Calculated properties

ordered Hf₀.₅Zr₀.₅Se₁.₅Te₀.₅ (P3m1), S atom occupying a Te lattice site, 1 out of 4 by PET-MAD-S 1.6 (machine-learned potential) (remark: doubtful: it includes the strain energy of another functional's geometry) → substitution energy -1.26 eV
pyrophanite (MnTiO3) (R-3), Fe substituting for Ti, 1 in 8 by DFT-PBEsol → substitution energy 5.27 eV
CdHgBr4 (P-4m2), Ag substituting for Cd, under +2% of biaxial strain in the (001) plane, 1 in 4 by MACE-MPA-0+D3(BJ) (machine-learned potential) → substitution energy 2.08 eV
PdS₂ (palladium disulfide) (Pbca), Au atom occupying a Pd lattice site, 1 out of 8 by MACE-MPA-0 (machine-learned potential) (remark: doubtful: it includes the strain energy of another functional's geometry) → substitution energy 1.01 eV
ordered MgGe₀.₅Si₀.₅O₃ (R3), Sn atom occupying a Mg lattice site (site 2 of 2), 1 out of 8 by DFT (LDA) (remark: doubtful) → substitution energy 6.35 eV
YIn₃N₄ (Pm-3m), O atom occupying a N lattice site (next to 4 In and 2 Y), 1 out of 16 by DFT (LDA) → substitution energy -3.27 eV
TiTaAl4 (Amm2), Fe substituting for Al (site 3 of 4), 1 in 24 by DFT-r2SCAN (remark: doubtful: it includes the strain energy of another functional's geometry) → substitution energy 0.18 eV
PtPdSe₄ (P2₁/c), Au atom occupying a Pd lattice site, 1 out of 4 by PET-OMAD-S (machine-learned potential) (remark: doubtful: it includes the strain energy of another functional's geometry) → substitution energy 0.87 eV
C15 ZrMo₂, Ta atom occupying a Mo lattice site, 1 out of 16 by SevenNet-0 (machine-learned potential) → substitution energy 0.19 eV
wolframite-type manganese(II) molybdate (P2/c), W atom occupying a Mo lattice site, 1 out of 4 by DFT-PBEsol → substitution energy -0.56 eV
ScAlN2 (R-3m), Ge substituting for Al, 1 in 7 by DFT (LDA) (remark: doubtful: it includes the strain energy of another functional's geometry) → substitution energy 3.95 eV
CdGa₂GeN₄ (I-4), Hg atom occupying a Cd lattice site, doped at 1 in 4, biaxially strained by +1.5% in the (001) plane by DFT-PBEsol → substitution energy 1.22 eV
ordered Cs₀.₂₅K₀.₇₅Br (Im-3m), Te atom occupying a Br lattice site, 1 out of 16 by PET-OMat-S+D3(BJ) (machine-learned potential) → substitution energy 3.19 eV
SrZn₂Sb₂ (P-3m1), Cu atom occupying a Zn lattice site, 1 out of 12 by DFT-PBE → substitution energy 0.51 eV
HfMoC (P3m1), Mn atom occupying a Hf lattice site, 1 out of 9 by DFT-PBE → substitution energy 1.48 eV
ordered Si₀.₅Ge₀.₅O₂ (Cmmm), Ga atom occupying a Ge lattice site, 1 out of 4 by revTPSS (remark: doubtful: it includes the strain energy of another functional's geometry) → substitution energy 1.17 eV
Fe₇Ru (P-6m2), Cu atom occupying a Fe lattice site (site 3 of 3), 1 out of 21 by DFT-r2SCAN (remark: doubtful: the cells may be in different spin or electronic states, so their differences needn't come from the stated change) → substitution energy -9.95 eV
ordered PtS₀.₅Se₀.₇₅Te₀.₇₅ (P3m1), As atom occupying a Te lattice site (site 2 of 3), 1 out of 9 by PBE+D3(BJ) → substitution energy -0.18 eV
PbAs₂O₆ (P-31m), Ge atom occupying an As lattice site, 1 out of 6 by DFT-PBEsol → substitution energy -0.04 eV
Zn3SSeTe (P3m1), Cl substituting for S (site 2 of 2), 1 in 6 by r2SCAN+rVV10 (remark: doubtful: it includes the strain energy of another functional's geometry) → substitution energy 1.44 eV
HfTa2C3 (Immm), Si substituting for C (site 1 of 2), under -1.5% of biaxial strain in the (001) plane ({110} on the underlying cubic axes), 1 in 15 by DFT-r2SCAN → substitution energy 4.81 eV
BiSeI (bismuth selenide iodide) (Pnma), Pb atom occupying a Bi lattice site, 1 out of 8 by DFT (LDA) (remark: doubtful: it includes the strain energy of another functional's geometry) → substitution energy 0.63 eV
CoNiSi4 (R-3m), Pt substituting for Co, 1 in 4 by PET-OMat-S (machine-learned potential) → substitution energy 0.31 eV
GaAs (gallium(III) arsenide) (P3m1), C atom occupying an As lattice site, 1 out of 18 by PBE+D3(BJ) (remark: doubtful: it includes the strain energy of another functional's geometry) → substitution energy 2.51 eV
TaWS₄ (P-6m2), Sb atom occupying a W lattice site, 1 out of 4 by PBE+D3(BJ) → substitution energy 4.52 eV
ordered W₀.₅Mo₀.₅GeSi (Cmmm), Ga atom occupying a Ge lattice site, 1 out of 12 by DFT-r2SCAN → substitution energy -0.24 eV
Li₁₅Si₄ (I-43d), Ge atom occupying a Si lattice site, 1 out of 8 by DFT-PBE (remark: doubtful: it includes the strain energy of another functional's geometry) → substitution energy -0.45 eV
Ti₂HfCN₂ (Imm2), Zr atom occupying a Ti lattice site (site 2 of 2), 1 out of 10 by PET-MAD-S 1.6 (machine-learned potential) → substitution energy 0.14 eV
ordered W₀.₅Mo₀.₅Se₂ (P-6m2), Sc atom occupying a W lattice site, 1 out of 4 by SevenNet-0 (machine-learned potential) (remark: doubtful: it includes the strain energy of another functional's geometry) → substitution energy -1.17 eV
PbGeO₄ (Cmmm), Sb atom occupying a Pb lattice site, 1 out of 4 by PBE+D3 (remark: doubtful: it includes the strain energy of another functional's geometry) → substitution energy -1.27 eV
Pt₂Si (diplatinum silicide) (P31m), Au atom occupying a Pt lattice site (11-fold site), 1 out of 18 by DFT-PBEsol → substitution energy 0.55 eV
WMo3Se8 (Pmm2), Bi substituting for Mo (site 2 of 3), 1 in 6 by PBE+D3(BJ) → substitution energy 5.21 eV